Simulation summary

LDA predicts that a nanosheet of Ni5AlSe2 (I4/mmm) (2L) has a density of states within about 0.2 eV of the Fermi level of 0.480 states/eV per atom.

HISS gives YPt3As(1 0 0) (I4mm) (4.0 Å thick layer) (remark: doubtful: it includes the strain energy of another functional's geometry) a surface energy of 1.35 J/m2.

HSE06 gives the (100) surface of HfGe2BiO8 (I-4m2) (10.2 Å film) a work function of 7.21 eV.

r²SCAN-L predicts that Bi substituting for Ta (6-fold site) in TaN (P-62m) (1 in 18) has a density of states within about 0.4 eV of the Fermi level of 0.145 states/eV per atom.

LDA gives Ni2As(1 1 1) (Fm-3m) (9.3 Å thick layer) a density of states within about 0.2 eV of the Fermi level of 0.798 states/eV per atom.

vdW-DF3-opt2 predicts that the (101) surface of AgBiF4 (P4/mmm) (9.8 Å film) has an ionization energy of 6.69 eV.

LDA gives Sr2In3Bi2(1 0 0) (C2/m) (11.2 Å thick layer) a density of states within about 0.2 eV of the Fermi level of 0.491 states/eV per atom.

PET-OMat-S (machine-learned potential) predicts that NaLa2TlSeS3 (Pm) has a formation energy of -1.66 eV/atom.